PET-OMAD-S (machine-learned potential) run on Sc5CN4 in I4/m, tetragonal (remark: without LO-TO splitting) finished: highest phonon wavenumber at q = 0 (without LO–TO splitting) = 580 cm^-1
r2SCAN+SOC run on Y5Pd2Ag in Fmmm, orthorhombic, V_Y⁰ (3-fold site), 32-atom cell finished: electronic density of states near the Fermi level (within about 0.4 eV) = 1.018 states/eV per atom
MS1 run on Ca2RuAgO6 in R3, neutral Ru vacancy, 40-atom cell finished: total magnetic moment per cell = 2 μB, maximum local spin moment = 0.580 μB
r2SCAN+SOC run on Co2HfSi2 in I4/mmm, tetragonal, Bi_Hf, 1 in 5 finished: substitutional energy = 5.25 eV
PBEsol run on La2PdAl6 in P-3m1 finished: bulk modulus B0 = 79 GPa
PBEsol run on SrPbTe2 in P-31m finished: enthalpy of formation = -0.99 eV/atom
HSE06 run on MgZrPtPd in F-43m, (110) surface, 6.9 Å film finished: workfunction = 4.06 eV
r2SCAN run on BaSr2CaSb2O in I4mm, tetragonal finished: enthalpy of formation = -1.81 eV/atom
HISS run on ordered NbAs0.25P0.75 in Cm, monoclinic, Ge_As (site 2 of 2), 1 in 4 finished: electronic density of states near the Fermi level (within about 0.4 eV) = 0.174 states/eV per atom
r2SCAN run on RuIr5 in P4/mmm, (110) surface, 3.8 Å film finished: workfunction = 5.68 eV
LDA run on Mn2As(110) in F-43m, cubic, 3.9 Å film (remark: doubtful) finished: net magnetization = 0.33 Bohr magnetons per atom
HSE06 run on ordered In0.5Al0.5Se(010) in P-1, triclinic, 10.1 Å film finished: calculated E_gap = 1.60 eV